First-principles data

L12 NbRu3 by r2SCAN + spin-orbit coupling (remark: not checked against measurements) → total Fermi surface area, summed over both spins 62.2 Å⁻², ⟨vF⟩ 6.36 ×10⁵ m/s, N(EF) 1.01 states/(eV atom)
wurtzite GaN with Lu on 16.7% of the cation sites, stress-free, one quasi-random Ga40Lu8N48 cell by r2SCAN+rVV10 → effective coordination number of gallium 4.0, mean bond distance of Ga to its bonded neighbours 1.956 Å, effective coordination number of lutetium 4.0, mean bond distance of Lu to its bonded neighbours 2.156 Å, effective coordination number of nitrogen 3.8, mean bond distance of N to its bonded neighbours 1.975 Å
beta-Si3N4 (0001) with 6.0 OH and 6.0 NH groups per nm², reaction O-H* + Ru(EtCp)2 → O-Ru(EtCp)* + EtCpH (Ru(EtCp)2 = bis(ethylcyclopentadienyl)ruthenium) at a full inhibitor layer of (dimethylamino)trimethylsilane (bound by SiMe3(NMe2) + H* → SiC3H9* + C2H7N; 2.0 per nm²), cell footprint 1.50 nm² by ωB97M-V//r2SCAN+rVV10 (remark: not checked against measurements; an unconfirmed saddle; the slab has a lower form) → transition-state energy relative to the separated reactants 2.87 eV, activation barrier from the adsorbed state 3.60 eV, ΔE‡ shift of the TS level by the inhibitor (inhibited − uninhibited, best site on each) 1.78 eV
gas-phase dissociative ionization e⁻ + TiCpBr3 → TiCpBr2⁺ + Br + 2 e⁻ by ωB97M-V//ωB97X-D3(BJ) (remark: not checked against measurements) → thermodynamic threshold energy at 0 K 10.48 eV
gaseous MoO(NMe2)2, name: bis(dimethylamido)oxomolybdenum by r2SCAN-D4//ωB97X-D3(BJ) → Eel(S = 1) − Eel(S = 0) 0.12 eV
free pair of neutral titanium and tungsten atoms, lowest-lying state found, classical elastic scattering, repulsive part of the interaction, vs. relative kinetic energy by scalar-relativistic PBE0 (remark: not checked against measurements) → elastic momentum-transfer cross section Qm at 100 eV 3.90 Å², elastic momentum-transfer cross section Qm at 300 eV 2.57 Å², elastic momentum-transfer cross section Qm at 1000 eV 1.48 Å², elastic momentum-transfer cross section Qm at 3000 eV 0.795 Å²
amorphous InGaZnO4 quenched at 3 K/ps, O atom (bonded to 3 In and 1 Zn; 3.62 Å from the defect) at interstitial H (charge -1; as a hydroxyl; nearest metals Ga at 2.5 Å, Zn at 2.5 Å, In at 2.6 Å, In at 2.6 Å and Zn at 3.3 Å) by r2SCAN (remark: such values missed their lab check; a learned potential made the glass; it may ionize in a larger cell; metals trap two of the electrons, and in HSE06 such forms are almost never as stable as charge +1) → electric quadrupole coupling constant C_Q of the O-17 nucleus -2.34 MHz, asymmetry parameter η of the electric field gradient tensor 0.57
(101) surface of α-cristobalite SiO2 with a single-silanol density of 4.9 nm⁻², Cl atom (in Cl4Ta; bonded to Ta; accepting an H bond from O; one of 3 alike) of the adsorbed product of the step O-H* + TaCl5 → O-TaCl4* + HCl, at a coverage of 0.61/nm² by HSE06 ΔSCF on r2SCAN+rVV10 geometries (remark: not checked against measurements; the product may have lower forms) → ΔBE(Cl 2p3/2) relative to the site-averaged value for Cl bonded to Ta in gas-phase TaCl5 -1.21 eV
CCHCC adsorbed on Mo(110) by RPBE//rev-vdW-DF2 (remark: the same calculation in rev-vdW-DF2 missed its lab check) → E_form using CH4 gas and H2 gas as references 4.93 eV
bond-breaking step NH3* → NH2* + hydrogen adatom on ruthenium (0001) with a preadsorbed NH density of 9.8 nm⁻², 1.02 nm² of surface per periodic cell by r2SCAN+rVV10//rev-vdW-DF2 (remark: the same calculation in rev-vdW-DF2 missed its lab check on clean surfaces' barriers; the layer rearranges into a higher form than its reference, and a lower one may exist) → transition-state energy relative to the adsorbed reactant 1.34 eV, reverse Ea relative to isolated adsorbed products 1.00 eV, TS energy vs. gas-phase reactant 0.63 eV, ΔEa,app (covered − clean), with gas-phase reference states 0.69 eV
polar orthorhombic ZrO2 with Ce substituting for 6.25% of the cations, (001) film, +1% biaxial strain, one Zr30Ce2O64 SQS, lowest-barrier unconstrained switching path found, 32 f.u. by r2SCAN (remark: not checked against measurements) → polarisation switching barrier 31.4 meV per formula unit
Cl adsorbed on clean Pt(110), coverage 9.2 nm⁻², simulation cell with a 0.87 nm² cross-section parallel to the surface by RPBE//r2SCAN+rVV10 (remark: its electronic state is in doubt; r2SCAN+rVV10 missed its lab check on level shifts; r2SCAN+rVV10's magnetism here may be an artefact) → Φ 6.33 eV, shift in work function (ΔΦ) caused by the surface modification 1.21 eV
FeAl6 (space group Cmcm), r2SCAN structure, axes b < a < c by HSE06 → G/A (ballistic) across (111) 0.358 ×10¹⁵ S/m²
AlN(10-10), with one OH on each top Al and one H on each top N, after replacing 2.2 OH per nm² by F, 0.93 nm² cell by r2SCAN+rVV10 (remark: from a provisional projection; the starting surface has a lower form) → average F–Al ICOHP of added F bonded to 1 Al -7.57 eV, mean fluorine–aluminum bond order (ICOBI) for added fluorine bound to 1 Al 0.60
the gas-phase dissociative electron attachment e⁻ + TiCp(OMe) → Ti(OMe)⁻ + Cp by PBE0-D3(BJ)//ωB97X-D3(BJ) (remark: not checked against measurements) → thermodynamic threshold energy at 0 K 3.89 eV
the reaction SiF4* → SiF3* + F* on Ir(211) precovered with 16.4 Si per nm², 1.09 nm² cell by harmonic transition-state theory on rev-vdW-DF2 (remark: this method missed its lab check on clean surfaces' barriers; the surface itself rearranges; the layer rearranges into a lower form than its reference; the layer is metastable) → log10(kf/s⁻¹) at 200 °C 1.2, log10(kf/s⁻¹) at 300 °C 3.0, log10(kf/s⁻¹) at 400 °C 4.2, log10 of the backward rate constant in site⁻¹ s⁻¹ at 300 °C and unit coverages -2.9
O segregant at the Ta-terminated Cu(111)/WC-type TaN(0001) coincidence interface, area per solute 0.66 nm², supercell with 4:3 surface cells, rotation angle 30°, in-plane strains in TaN of -0.6% and -0.6% by r2SCAN (remark: not checked against measurements; an idealized interface, with no sites tried inside the TaN; the host has moments that may be an artifact; the conductor would break within itself first) → bulk-to-free-surface segregation energy of an interstitial solute, bulk Cu to TaN fracture surface (negative ⇒ segregation favoured) -5.72 eV
bare W(110), reaction [C3H7O]* + HfCp(NMe2)3 → NMe2* + [C3H7O]Hf(C5H5)(NMe2)2 (HfCp(NMe2)3 = (cyclopentadienyl)tris(dimethylamido)hafnium) at a full inhibitor layer of isopropanol (bound by iPrOH → C3H7O* + ½ H2; 4.0 per nm²), 1.48 nm² cell by rev-vdW-DF2//r2SCAN+rVV10 (remark: not checked against measurements; a structure isn't fully relaxed; an inhibitor lifts off the surface, over an unknown barrier; from a constrained structure, not a true saddle; the true top may be higher) → transition-state energy relative to the separated reactants 1.85 eV, activation barrier from the adsorbed state 2.52 eV
fluorinated wurtzite ZnO(10-10), with 11.9 F per nm², reaction Zn* + F* + HBr(g) → ZnBr* + HF(g) at a top Zn atom (originally bonded to 4 F and 1 O), 1.34 nm² cell by RPBE//r2SCAN+rVV10 (remark: not checked against measurements; the surface is metastable, as it has a lower form) → reaction energy for uptake of the ligand -0.49 eV
gaseous Ga(CH2Ph)Cl2, name: (benzyl)dichlorogallium by r2SCAN-D4//ωB97X-D3(BJ) (remark: this method's mean absolute error is over its lab check's limit) → IP_vert 8.58 eV
a-InGaZnO (In:Ga:Zn = 4:2:3), O atom (bonded to 2 In and 2 Zn; 3.68 Å from the defect) at interstitial H (charge -1; as H on metal; nearest metals Ga at 1.8 Å, In at 1.8 Å, Zn at 2.5 Å, In at 2.8 Å and Ga at 2.8 Å) by LAK on r2SCAN geometries (remark: such values missed their lab check; a learned potential made the glass; usually not the lowest form at this charge) → electric quadrupole coupling constant C_Q of the O-17 nucleus 2.10 MHz
CoSi (space group P213), free-standing 0.66 nm thick (100) film, 12 atomic layers, both faces Co/Si-terminated and cut 0.87 Å above the next Co/Si layer, with 5.2 O atoms/nm² adsorbed in an ordered layer on the top face by PBEsol on rescaled r2SCAN geometries (remark: this method missed its lab check on elements' work functions) → work function Φ averaged over both faces 4.97 eV
hexagonal tantalum nitride (space group P-62m), O trapped at a vacancy of N by r2SCAN (remark: not checked against measurements) → base-10 logarithm of the number of vacancies per host atom needed to bind half of the oxygen atoms at 100 °C -27.7, base-10 logarithm of the number of vacancies per host atom needed to bind half of the oxygen atoms at 400 °C -15.6, base-10 logarithm of the number of vacancies per host atom needed to bind half of the oxygen atoms at 800 °C -10.1
clean Ti-terminated TiN(111) surface with an adsorbed Pd_3 cluster, most favorable adsorption geometry found, cluster unreacted with the surface by r2SCAN+rVV10 (remark: this method missed its lab check; the program warned about an electronic state; the slab's magnetism may be an artefact; this method wrongly makes the bulk metal magnetic) → energy per metal atom referenced to the bulk phase of the metal -0.69 eV
hydroxylated β-Ga2O3(010), with 5.8 terminal OH and 5.8 bridging OH per nm², surface O atom (bonded to H and Ga, and to Ga of the adsorbate; 0.3 Å below the adsorbate-free surface's top heavy atom) beside the adsorbed product of the step O-H* + GaMe3 → O-GaMe2* + CH4, coverage 0.73 per nm² by r2SCAN on r2SCAN+rVV10 geometries (remark: the product may have lower forms) → net Bader charge of the oxygen atom in the ground state -1.31 e, Bader charge of O with the core hole (hole charge included) -0.82 e
cubic In3AlAs4 (space group P-43m), interstitial tungsten atom, ordered alloy, elemental reference states for all atomic chemical potentials by rev-vdW-DF2 with HSE06 band edges (remark: a lower state may be missing; not checked against measurements) → formation energy with the Fermi level at midgap 4.96 eV, favoured charge state with the Fermi energy at the middle of the band gap 3 e
HF/SrO-terminated tetragonal SrTiO3(001) (clean), coverage 0.83 per nm², reacted: split into F (on Sr) and H (on O), 1 F-H bond opened by ωB97M-V//r2SCAN+rVV10 (remark: not checked against measurements; the real surface's reconstruction is left out) → adsorption energy with surface reaction, referenced to the gas-phase molecule (exothermic negative) -2.28 eV
amorphous In2O3, In atom (bonded to 6 O at 2.14 to 2.32 Å), defect-free, quenched sample 2 by HSE06 on r2SCAN geometries (remark: such values missed their lab check, which had only other elements; a learned potential made the glass; the sign means little, as η is near 1) → nuclear quadrupole interaction constant C_Q(¹¹⁵In) 115 MHz
a-InGaZnO (In:Ga:Zn = 1:3:2), Zn atom (neighbours O at 1.89, 2.03, 2.05 and 2.08 Å; nearest metal Ga at 3.01 Å; 4.73 Å from the defect) at an O vacancy (charge +1; the missing O was bonded to 3 Ga; nearest metals Ga at 1.7 Å, Ga at 1.7 Å, Zn at 3.1 Å, Ga at 3.3 Å and Zn at 3.3 Å) by LAK on r2SCAN geometries (remark: not checked against measurements; a learned potential made the glass; the isotropic part lacks core polarization; this form is never the stable one in HSE06) → ⁶⁷Zn Fermi contact coupling constant 12.6 MHz, smallest-magnitude principal component of the zinc-67 hyperfine interaction 12.1 MHz, principal ⁶⁷Zn HFCC (middle in magnitude) 12.2 MHz, largest-magnitude principal component of the zinc-67 hyperfine interaction 13.5 MHz
CuAu-ordered GaAlAs2 (space group P-4m2), Gd on Al's site, an ordered alloy by HSE06 → nearest-neighbour Gd–As distance, charge state 0 2.74 Å, off-centre displacement of the Gd atom at charge 0 0.04 Å
GdScO3 perovskite, (001) film at +3% biaxial strain, space group Cc, pseudocubic axes a ≤ b by LDA (remark: not checked against measurements) → lattice parameter along the a axis 4.021 Å, lattice parameter b 4.021 Å, unit cell parameter c 3.898 Å, V/f.u. 62.98 Å^3, mean bridging-anion bond angle between neighbouring octahedra 142.7 degrees, maximum deviation from 90° of the angles between lattice vectors 1.5 degrees
amorphous In-Ga-Zn oxide (In:Ga:Zn = 5:1:6), O atom (bonded to 1 In, 1 Ga and 2 Zn; 3.86 Å from the defect) at an O vacancy (charge +2; the missing O was bonded to 2 In and 2 Zn; nearest metals In at 2.2 Å, Zn at 2.2 Å, Zn at 2.2 Å, In at 2.3 Å and Zn at 3.6 Å) by LAK on r2SCAN geometries (remark: such values missed their lab check; a learned potential made the glass; includes a lasting rearrangement of the glass) → electric quadrupole coupling constant C_Q of the O-17 nucleus 2.94 MHz